Computed values

single Hf atom adsorbed on Ti(0001)
functional: transition-state theory on PBEsol
remark: the same calculation in r2SCAN+rVV10 missed its lab check on barriers; the program warned about an electronic state; only a scale, as the barrier is under 3 kT
per-path rate constant for hopping in the lowest-barrier direction at 25 °C: 4e+11 s⁻¹
per-path rate constant for hopping in the lowest-barrier direction at 100 °C: 5e+11 s⁻¹
per-path rate constant for hopping in the lowest-barrier direction at 250 °C: 6.4e+11 s⁻¹
per-path rate constant for hopping in the lowest-barrier direction at 400 °C: 7.4e+11 s⁻¹

surface reaction C6H6(ads) + O(ads) → cyclo[CCHCHCHCHCH](ads) + OH(ads) on Ir(100)
functional: rev-vdW-DF2
remark: not checked against measurements
surface reaction energy ΔE, each adsorbate in its own cell: 0.63 eV

hydroxylated MgO(111) at a bridging-OH coverage of 13.1 per nm², band of the antisymmetric Hf-N stretch of N bonded to two C and Hf (mixed with the rock of CH3 bonded to N; one mode per cell) at the reacting site after the step O-H* + Hf(NMe2)4 → O-Hf(NMe2)3* + HNMe2, simulation cell of 0.9 nm²
functional: rev-vdW-DF2
remark: not checked against measurements; the product may have lower forms
absolute IR intensity A per cell (E-field perpendicular to the surface): 0.2 km/mol

osmium (Os) (space group No. 194), Co substituting for Os at the I2 intrinsic stacking fault on (0001)
functional: RPBE on r2SCAN geometries
remark: not checked against measurements; the reference site may not be converged; this method finds another magnetic state
segregation energy at the site closest to the fault plane (negative = bound): -0.117 eV

aluminium nitride (AlN), V_Al-V_N, overall spin moment 0 μB when the defect charge is 0, 1 μB when it is -1
functional: DD-r2SCAN
charge-state transition level (0/-) referenced to the VBM: 2.85 eV
charge-state transition level (0/-) under the CBM: 3.80 eV

Ti2AlC (space group P63/mmc), P migration by the interstitial mechanism, in the fastest direction, within the (001) plane
functional: RPBE + harmonic transition-state theory on rescaled r2SCAN geometries and vibrations
remark: not checked against measurements; most of the impurity would be trapped at vacancies, so a measured diffusivity would be lower
log₁₀[D(100 °C)/(m² s⁻¹)]: -10.6
log₁₀[D(400 °C)/(m² s⁻¹)]: -8.6
log₁₀[D(800 °C)/(m² s⁻¹)]: -7.7
effective activation energy of diffusivity, −kB d(ln D)/d(1/T), at 400 °C: 0.33 eV
log10 D0 (D0 in m²/s, T = 400 °C): -6.2

anatase TiO2:Pb,F (1 Pb replacing Ti, 2 F replacing O, 16-formula-unit cell), energetically most favorable arrangement found, stress-free (P-4m2), referred to the ideal anatase cell with a ≤ b
functional: PBEsol on r2SCAN+rVV10 geometries
remark: not checked against measurements
mean O Born charge Z* parallel to a: -3.12 e
average Born dynamical charge of O along b: -3.12 e
site-averaged BEC of O along c: -2.89 e
mean F Born charge Z* parallel to a: -2.29 e
average Born dynamical charge of F along b: -2.29 e
site-averaged BEC of F along c: -0.93 e

gaseous Rh(NH2)3F3
functional: ωB97M-V//ωB97X-D3(BJ)
remark: spin-contaminated
ground-state spin multiplicity (2S+1): 2

(-111)-oriented monoclinic HfO2 with a hydroxylated surface holding 2.3 terminal OH, 2.3 bridged OH and 2.3 H2O per square nanometre, N atom (in C6H18N3Sn; bonded to 2 C and Sn, and to Hf of the surface) of the adsorbed product of the step O-H* + Sn(NMe2)4 → O-Sn(NMe2)3* + HNMe2, θ = 0.76 nm⁻²
functional: HSE06 ΔSCF on r2SCAN+rVV10 geometries
remark: not checked against measurements; the product may have lower forms
XPS chemical shift of N 1s relative to nitrogen bonded to 2 C and Sn in gaseous tetrakis(dimethylamino)tin: -0.33 eV

otherwise clean InN(10-10) surface, reaction CH3* + H* → CH2* + H2(g) (elimination from an adsorbed fragment; the group's H leaves with the other site's H, and its C atom bonds to that site) at two bonded surface atoms (In-CH3 and N-H), surface supercell of 1.61 nm²
functional: transition-state theory on r2SCAN+rVV10
remark: not checked against measurements; other bonds change too
log k (base 10, s⁻¹), 400 °C: -12.4
log k (base 10, s⁻¹), 550 °C: -7.6
log k (base 10, s⁻¹), 700 °C: -4.3

a single Ti adatom on Al(110)
functional: GGA-PBEsol
remark: the same calculation in r2SCAN+rVV10 missed its lab check on metal adatoms; the adatom is metastable, as it's lower once it enters or rearranges the surface
adatom adsorption energy E_ads (gas-phase atom as zero, negative if bound): -4.943 eV

the reaction Al(hfac)* → Al* + hfac* on Al/Cu-terminated η2-CuAl(001) (axes b < c < a), hfac: hexafluoroacetylacetonate
functional: rev-vdW-DF2
remark: the barrier may be too low, as DFT didn't follow the whole path
length of the breaking Al-O bond in the transition state: 3.64 Å
magnitude of the imaginary frequency at the transition state in the rigid-slab approximation: 41 cm⁻¹
net Bader charge of the adsorbate at the transition state: -1.68 e
zero-point energy contribution to the forward activation barrier: -0.04 eV